{"compound": "SiGe (Ge content 87.5%)/GeSn (Sn content 6.25%), pseudomorphic on Ge(001)", "method": "HSE06 + spin-orbit coupling", "CBO (Ge0.9375Sn0.0625 relative to Si0.125Ge0.875) [eV]": -0.0593, "VBO (Si0.125Ge0.875 relative to Ge0.9375Sn0.0625) [eV]": -0.207, "calculated Eg(Si0.125Ge0.875) [eV]": 0.811, "calculated Eg(Ge0.9375Sn0.0625) [eV]": 0.546}
{"compound": "In0.375Ga0.625As0.875P0.125/InGaAs (In content 62.5%), pseudomorphic on InP(001)", "method": "HSE06 + spin-orbit coupling", "CBO (In0.625Ga0.375As relative to In0.375Ga0.625As0.875P0.125) [eV]": -0.140, "VBO (In0.375Ga0.625As0.875P0.125 relative to In0.625Ga0.375As) [eV]": -0.00710, "calculated Eg(In0.375Ga0.625As0.875P0.125) [eV]": 0.683, "calculated Eg(In0.625Ga0.375As) [eV]": 0.536}
{"compound": "AlN/AlGaN (Al content 87.5%), pseudomorphic on GaN(0001)", "method": "HSE06 + spin-orbit coupling", "CBO (Al0.875Ga0.125N relative to AlN) [eV]": -0.273, "calculated Eg(AlN) [eV]": 5.08, "calculated Eg(Al0.875Ga0.125N) [eV]": 4.80}
{"compound": "AlGaN (Al content 31.25%)/AlGaN (Al content 87.5%), pseudomorphic on AlN(0001)", "method": "HSE06 + spin-orbit coupling", "CBO (Al0.875Ga0.125N relative to Al0.3125Ga0.6875N) [eV]": 0.794, "calculated Eg(Al0.3125Ga0.6875N) [eV]": 3.97, "calculated Eg(Al0.875Ga0.125N) [eV]": 5.33}
{"compound": "In0.875Ga0.125As0.8125P0.1875/InAsP (P content 18.75%), pseudomorphic on In0.875Ga0.125As0.8125P0.1875(001)", "method": "HSE06 + spin-orbit coupling", "CBO (InAs0.8125P0.1875 relative to In0.875Ga0.125As0.8125P0.1875) [eV]": -0.00377, "VBO (In0.875Ga0.125As0.8125P0.1875 relative to InAs0.8125P0.1875) [eV]": -0.0283, "calculated Eg(In0.875Ga0.125As0.8125P0.1875) [eV]": 0.527, "calculated Eg(InAs0.8125P0.1875) [eV]": 0.495}
{"compound": "InGaAs (In content 75%)/In0.25Al0.75As0.875P0.125, pseudomorphic on InP(110)", "method": "HSE06 + spin-orbit coupling", "CBO (In0.25Al0.75As0.875P0.125 relative to In0.75Ga0.25As) [eV]": 0.828, "VBO (In0.75Ga0.25As relative to In0.25Al0.75As0.875P0.125) [eV]": 0.427, "calculated Eg(In0.75Ga0.25As) [eV]": 0.473, "calculated Eg(In0.25Al0.75As0.875P0.125) [eV]": 1.73}
{"compound": "In0.125Al0.4375Ga0.4375As0.8125P0.1875/Ge, pseudomorphic on MgS0.5625Se0.4375(110)", "method": "HSE06 + spin-orbit coupling", "remark": "this method failed a lab check: barrier for electrons", "CBO (Ge relative to In0.125Al0.4375Ga0.4375As0.8125P0.1875) [eV]": -0.423}
{"compound": "AlN/GaN, pseudomorphic on GaN(0001)", "method": "HSE06 + spin-orbit coupling", "CBO (GaN relative to AlN) [eV]": -1.37, "calculated Eg(AlN) [eV]": 5.08, "calculated Eg(GaN) [eV]": 3.22, "lab value": "the interface of AlN with GaN: conduction band offset 1.75 eV (in size, approximate value)"}
{"compound": "In0.5625Al0.4375As0.8125P0.1875/InP on InP(001)", "method": "HSE06 + spin-orbit coupling", "CBO (InP relative to In0.5625Al0.4375As0.8125P0.1875) [eV]": -0.218, "VBO (In0.5625Al0.4375As0.8125P0.1875 relative to InP) [eV]": 0.154, "calculated Eg(In0.5625Al0.4375As0.8125P0.1875) [eV]": 1.45, "calculated Eg(InP) [eV]": 1.38}
{"compound": "CaSnO3/KNbO3 on CaSnO3(001)", "method": "a dielectric-dependent hybrid + spin-orbit coupling", "remark": "this method failed a lab check: barrier for electrons", "CBO (KNbO3 relative to CaSnO3) [eV]": -1.28}
{"compound": "InGaAs (In content 43.75%)/InP, pseudomorphic on AlP0.1875Sb0.8125(001)", "method": "HSE06 + spin-orbit coupling", "CBO (InP relative to In0.4375Ga0.5625As) [eV]": 0.378, "VBO (In0.4375Ga0.5625As relative to InP) [eV]": 0.424, "calculated Eg(In0.4375Ga0.5625As) [eV]": 0.306, "calculated Eg(InP) [eV]": 1.11}
{"compound": "Al0.5Ga0.5As0.125P0.875/Al0.8125Ga0.1875As on GaAs(001)", "method": "HSE06 + spin-orbit coupling", "CBO (Al0.8125Ga0.1875As relative to Al0.5Ga0.5As0.125P0.875) [eV]": 0.249, "VBO (Al0.5Ga0.5As0.125P0.875 relative to Al0.8125Ga0.1875As) [eV]": -0.0826, "calculated Eg(Al0.5Ga0.5As0.125P0.875) [eV]": 1.80, "calculated Eg(Al0.8125Ga0.1875As) [eV]": 1.97}
{"compound": "InAs/AlGaSb (Al content 6.25%), pseudomorphic on InAs(001)", "method": "HSE06 + spin-orbit coupling", "CBO (Al0.0625Ga0.9375Sb relative to InAs) [eV]": 0.928, "VBO (InAs relative to Al0.0625Ga0.9375Sb) [eV]": -0.576, "calculated Eg(InAs) [eV]": 0.300, "calculated Eg(Al0.0625Ga0.9375Sb) [eV]": 0.652}
{"compound": "InAlN (In content 18.75%)/AlN, pseudomorphic on AlN(0001)", "method": "HSE06 + spin-orbit coupling", "CBO (AlN relative to In0.1875Al0.8125N) [eV]": 1.28, "calculated Eg(In0.1875Al0.8125N) [eV]": 3.61, "calculated Eg(AlN) [eV]": 5.64}
{"compound": "InGaSb (In content 18.75%)/InAlSb (In content 12.5%), pseudomorphic on InAs(001)", "method": "HSE06 + spin-orbit coupling", "CBO (In0.125Al0.875Sb relative to In0.1875Ga0.8125Sb) [eV]": 0.478, "VBO (In0.1875Ga0.8125Sb relative to In0.125Al0.875Sb) [eV]": 0.399, "calculated Eg(In0.1875Ga0.8125Sb) [eV]": 0.439, "calculated Eg(In0.125Al0.875Sb) [eV]": 1.32}
{"compound": "InGaSb (In content 87.5%)/InAlSb (In content 81.25%), pseudomorphic on In0.8125Al0.1875Sb(001)", "method": "HSE06 + spin-orbit coupling", "CBO (In0.8125Al0.1875Sb relative to In0.875Ga0.125Sb) [eV]": 0.269, "VBO (In0.875Ga0.125Sb relative to In0.8125Al0.1875Sb) [eV]": 0.100, "calculated Eg(In0.875Ga0.125Sb) [eV]": 0.0545, "calculated Eg(In0.8125Al0.1875Sb) [eV]": 0.423}
{"compound": "Zn0.3125Cd0.6875Se/Cd0.3125Mg0.6875S0.4375Se0.5625 on InP(001)", "method": "HSE06 + spin-orbit coupling", "CBO (Cd0.3125Mg0.6875S0.4375Se0.5625 relative to Zn0.3125Cd0.6875Se) [eV]": 0.664, "VBO (Zn0.3125Cd0.6875Se relative to Cd0.3125Mg0.6875S0.4375Se0.5625) [eV]": 0.738, "calculated Eg(Zn0.3125Cd0.6875Se) [eV]": 1.56, "calculated Eg(Cd0.3125Mg0.6875S0.4375Se0.5625) [eV]": 2.96}
{"compound": "AlAsSb (Sb content 18.75%)/GaAsSb (Sb content 6.25%), pseudomorphic on GaAs0.9375Sb0.0625(001)", "method": "HSE06 + spin-orbit coupling", "CBO (GaAs0.9375Sb0.0625 relative to AlAs0.8125Sb0.1875) [eV]": -0.183, "VBO (AlAs0.8125Sb0.1875 relative to GaAs0.9375Sb0.0625) [eV]": -0.300, "calculated Eg(AlAs0.8125Sb0.1875) [eV]": 1.59, "calculated Eg(GaAs0.9375Sb0.0625) [eV]": 1.11}
{"compound": "In0.25Ga0.75Sb/In0.625Ga0.375Sb on In0.125Al0.875Sb(001)", "method": "HSE06 + spin-orbit coupling", "CBO (In0.625Ga0.375Sb relative to In0.25Ga0.75Sb) [eV]": -0.0238, "VBO (In0.25Ga0.75Sb relative to In0.625Ga0.375Sb) [eV]": -0.105, "calculated Eg(In0.25Ga0.75Sb) [eV]": 0.323, "calculated Eg(In0.625Ga0.375Sb) [eV]": 0.194}
{"compound": "K0.5Ag0.5NbO3/BiLuO3, pseudomorphic on PrScO3(001)", "method": "a dielectric-dependent hybrid + spin-orbit coupling", "remark": "this method failed a lab check: barrier for electrons", "CBO (BiLuO3 relative to K0.5Ag0.5NbO3) [eV]": 1.66}
{"compound": "Ge/GaAs0.0625P0.8125Sb0.125 on GaAs(110)", "method": "HSE06 + spin-orbit coupling", "remark": "this method failed a lab check: barrier for electrons", "CBO (GaAs0.0625P0.8125Sb0.125 relative to Ge) [eV]": 0.227}
{"compound": "InGaAs (In content 56.25%)/In0.75Al0.25As0.5P0.5, pseudomorphic on In0.625Al0.375As(001)", "method": "HSE06 + spin-orbit coupling", "CBO (In0.75Al0.25As0.5P0.5 relative to In0.5625Ga0.4375As) [eV]": 0.436, "VBO (In0.5625Ga0.4375As relative to In0.75Al0.25As0.5P0.5) [eV]": 0.331, "calculated Eg(In0.5625Ga0.4375As) [eV]": 0.540, "calculated Eg(In0.75Al0.25As0.5P0.5) [eV]": 1.31}
{"compound": "Hg0.1875Zn0.75Cd0.0625Te/In0.3125Ga0.6875Sb on GaSb(110)", "method": "HSE06 + spin-orbit coupling", "remark": "this method failed a lab check: barrier for electrons", "CBO (In0.3125Ga0.6875Sb relative to Hg0.1875Zn0.75Cd0.0625Te) [eV]": -0.350}
{"compound": "SrSnO3/PbSnO3 on SrHfO3(001)", "method": "a dielectric-dependent hybrid + spin-orbit coupling", "remark": "this method failed a lab check: barrier for electrons", "CBO (PbSnO3 relative to SrSnO3) [eV]": 0.0758}
{"compound": "In0.875Ga0.125As0.5P0.5/In0.3125Ga0.6875As0.5P0.5, pseudomorphic on InP(001)", "method": "HSE06 + spin-orbit coupling", "CBO (In0.3125Ga0.6875As0.5P0.5 relative to In0.875Ga0.125As0.5P0.5) [eV]": 0.216, "VBO (In0.875Ga0.125As0.5P0.5 relative to In0.3125Ga0.6875As0.5P0.5) [eV]": -0.137, "calculated Eg(In0.875Ga0.125As0.5P0.5) [eV]": 0.872, "calculated Eg(In0.3125Ga0.6875As0.5P0.5) [eV]": 0.951}
{"compound": "InGaAs (In content 25%)/Al0.125Ga0.875As0.5625Sb0.4375, pseudomorphic on GaAs(001)", "method": "HSE06 + spin-orbit coupling", "CBO (Al0.125Ga0.875As0.5625Sb0.4375 relative to In0.25Ga0.75As) [eV]": 0.477, "VBO (In0.25Ga0.75As relative to Al0.125Ga0.875As0.5625Sb0.4375) [eV]": -0.422, "calculated Eg(In0.25Ga0.75As) [eV]": 0.950, "calculated Eg(Al0.125Ga0.875As0.5625Sb0.4375) [eV]": 1.00}
{"compound": "GaSb/In0.5625Al0.1875Ga0.25As0.4375Sb0.5625, pseudomorphic on GaSb(001)", "method": "HSE06 + spin-orbit coupling", "CBO (In0.5625Al0.1875Ga0.25As0.4375Sb0.5625 relative to GaSb) [eV]": -0.322, "VBO (GaSb relative to In0.5625Al0.1875Ga0.25As0.4375Sb0.5625) [eV]": 0.251, "calculated Eg(GaSb) [eV]": 0.589, "calculated Eg(In0.5625Al0.1875Ga0.25As0.4375Sb0.5625) [eV]": 0.518}
{"compound": "Si/SiGe (Ge content 71.875%), pseudomorphic on Si(110)", "method": "HSE06 + spin-orbit coupling", "CBO (Si0.28125Ge0.71875 relative to Si) [eV]": 0.122, "VBO (Si relative to Si0.28125Ge0.71875) [eV]": -0.776, "calculated Eg(Si) [eV]": 1.12, "calculated Eg(Si0.28125Ge0.71875) [eV]": 0.469}
{"compound": "InAlN (In content 12.5%)/AlGaN (Al content 87.5%), pseudomorphic on In0.125Al0.875N(0001)", "method": "HSE06 + spin-orbit coupling", "CBO (Al0.875Ga0.125N relative to In0.125Al0.875N) [eV]": 0.527, "calculated Eg(In0.125Al0.875N) [eV]": 4.40, "calculated Eg(Al0.875Ga0.125N) [eV]": 4.96}
{"compound": "In0.1875Ga0.8125As/In0.6875Al0.3125P on InP(001)", "method": "HSE06 + spin-orbit coupling", "CBO (In0.6875Al0.3125P relative to In0.1875Ga0.8125As) [eV]": 0.630, "VBO (In0.1875Ga0.8125As relative to In0.6875Al0.3125P) [eV]": 0.578, "calculated Eg(In0.1875Ga0.8125As) [eV]": 0.626, "calculated Eg(In0.6875Al0.3125P) [eV]": 1.83}
{"compound": "SiGe (Ge content 28.125%)/SiGe (Ge content 3.125%), pseudomorphic on Si0.8125Ge0.1875(110)", "method": "HSE06 + spin-orbit coupling", "CBO (Si0.96875Ge0.03125 relative to Si0.71875Ge0.28125) [eV]": -0.114, "VBO (Si0.71875Ge0.28125 relative to Si0.96875Ge0.03125) [eV]": 0.201, "calculated Eg(Si0.71875Ge0.28125) [eV]": 0.986, "calculated Eg(Si0.96875Ge0.03125) [eV]": 1.07}
{"compound": "In0.875Al0.125As0.6875P0.3125/In0.3125Al0.6875As0.625P0.375 on InP(001)", "method": "HSE06 + spin-orbit coupling", "CBO (In0.3125Al0.6875As0.625P0.375 relative to In0.875Al0.125As0.6875P0.3125) [eV]": 0.569, "VBO (In0.875Al0.125As0.6875P0.3125 relative to In0.3125Al0.6875As0.625P0.375) [eV]": 0.244, "calculated Eg(In0.875Al0.125As0.6875P0.3125) [eV]": 0.894, "calculated Eg(In0.3125Al0.6875As0.625P0.375) [eV]": 1.71}